Task: estimate the DFT-LDA result for TaIr$_{3}$(0001) surface [R$\bar{3}$m] (thickness t = 11.1 Å) (remark: doubtful: it includes the strain energy of another functional's geometry).
Answer: surface energy 3.49 J/m2

Q: What does PBEsol+D3(BJ) give for InAu$_{3}$Sn [Pmmn]?
A: The calculated band gap is 0.00 eV.

Q: What does TM give for Tb2O3 [P-3m1]?
A: The density of states within about 0.2 eV of the Fermi level is 1.984 states/eV per atom, the spin polarisation near the Fermi level is -100 % and the largest spin moment on one atom is 5.778 μB.

Q: What does DFT (PBEsol) give for a neutral platinum-on-plutonium antisite in cubic Laves phase PuPt$_{2}$ (24 atoms per supercell)?
A: The mean outward shift of the defect site's first shell of neighbours is -0.031 Å and the largest shift of a host atom is 0.169 Å.

Q: What does DFT (PBEsol) give for a neutral missing magnesium atom (site 2 of 3) in Mg$_{5}$Y$_{6}$Bi [Immm] (24 atoms per supercell)?
A: The density of states within about 0.4 eV of the Fermi level is 0.968 states/eV per atom.

Task: estimate the WC result for a neutral missing aluminum atom (6-fold site) in Ba$_{4}$SrGaAl$_{5}$ [P$\bar{6}$m2] (pure-element reservoirs, 33-atom supercell) (remark: doubtful: it includes the strain energy of another functional's geometry).
Answer: defect formation energy 1.62 eV

Q: What does rVV10 give for an isolated sheet of Re$_{2}$SSe$_{3}$ [P$\bar{1}$] (2L)?
A: The calculated smallest direct gap is 1.157 eV.

Q: What does r2SCAN meta-GGA give for ScZrZn$_{2}$(110) surface [Fm$\bar{3}$m] (thickness t = 9.3 Å)?
A: The mean distance to the nearest neighbour is 2.831 Å, the distance between the film's outermost nuclei is 7.149 Å and the shortest distance between two atoms is 2.802 Å.

Q: What does r2SCAN meta-GGA give for Bi substituting for Cd in wurtzite-stannite Cu2CdGeS4 [Pmn21] (1 in 4)?
A: The lattice constant a is 7.806 Å, the lattice constant b is 6.527 Å, the lattice constant c is 6.340 Å, the mean distance from the doped site to its 4 nearest neighbours is 2.827 Å and the change in volume per atom is 2.012 %.

Q: What does r2SCAN meta-GGA give for a (11$\bar{2}$0) surface slab of LiCrSe$_{2}$ (approximately 7 Å thick, {110} in cubic notation, with potassium replacing the outermost lithium)?
A: The density of states within about 0.2 eV of the Fermi level is 0.151 states/eV per atom, the spin polarisation near the Fermi level is 100 % and the largest spin moment on one atom is 3.155 μB.

Task: estimate the r2SCAN meta-GGA result for a neutral indium-on-arsenic antisite in In$_{2}$AsBi [P$\bar{4}$m2] (32 atoms per supercell).
Answer: mean outward shift of the defect site's first shell of neighbours 0.108 Å and largest shift of a host atom 0.263 Å

Q: What does DFT (PBEsol) give for BaCuCrTeS$_{2}$ [P2$_{1}$/m] (remark: doubtful: the gap is so narrow that the bands may be inverted)?
A: The hole mass (harmonic mean over directions) is 0.884 m_e.

Task: estimate the HSE06 hybrid DFT result for Fe$_{3}$Al(10$\bar{1}$1) surface [P6$_{3}$/mmc] (thickness t = 9.0 Å).
Answer: calculated band gap 0.00 eV
When bulk Fe3Al (Fm-3m) is measured, the band gap is 0 eV (metallic, no gap).

Q: What does vdW-DF-cx give for substitutional silver on the silicon site in pyrite-type SiN$_{2}$ (substitution level 1/16) (remark: doubtful: it includes the strain energy of another functional's geometry)?
A: The substitution energy is 7.94 eV.

Q: What does DFT (PBEsol) give for a neutral cadmium-on-tellurium antisite (next to 1 Cd and 3 Mg) in Mg$_{2}$Cd$_{3}$Se$_{3}$Te$_{2}$ [Cm] (30 atoms per supercell) (remark: doubtful: the moment doesn't fit the electron count, so bands are partly filled on this k-mesh)?
A: The net spin moment of the cell is 1.556 μB and the largest spin moment on one atom is 0.161 μB.

Task: estimate the DFT-LDA result for Ni$_{3}$Si$_{4}$ [P$\bar{1}$].
Answer: density of states within about 0.4 eV of the Fermi level 0.327 states/eV per atom

Q: What does HSE06 hybrid DFT give for V$_{7}$Si(100) surface [I4/mmm] (thickness t = 8.4 Å)?
A: The density of states within about 0.2 eV of the Fermi level is 0.689 states/eV per atom.

Task: estimate the MACE-MPA-0 (machine-learned potential) result for FeSn$_{4}$(101) surface [P4/mcc] (thickness t = 4.2 Å).
Answer: surface energy 0.47 J/m2

Task: estimate the DFT (PBEsol) result for Mo2As3P [P1].
Answer: density of states within about 0.4 eV of the Fermi level 0.240 states/eV per atom and energy of mixing from MoP2 and MoAs2 in the Cmc21 structure 18.59 meV/atom

Q: What does PBEsol+D3(BJ) give for Pb substituting for In (site 5 of 6) in In8P5As3 [Cm] (1 in 16) (remark: doubtful: it includes the strain energy of another functional's geometry)?
A: The substitution energy is 1.36 eV.

Q: What does HLE17 give for NbPt2SeS2Te3 [Cm]?
A: The density of states within about 0.4 eV of the Fermi level is 0.587 states/eV per atom.

Task: estimate the r2SCAN+D3(BJ)-ATM result for substitutional titanium on the hafnium site in ScHfZr$_{6}$ [Amm2] (substitution level 1/4).
Answer: density of states within about 0.4 eV of the Fermi level 0.879 states/eV per atom

Task: estimate the DFT (PBEsol) result for the (100) surface of Ca2Ni2Ga3 [C2/m] (8.9 Å film).
Answer: surface energy 1.10 J/m2

Task: estimate the HSE06 hybrid DFT result for a neutral As vacancy (site 2 of 5) in Ga6As5Sb [Pm] (48-atom cell, from the pure elements) (remark: doubtful: it includes the strain energy of another functional's geometry).
Answer: defect formation energy 3.76 eV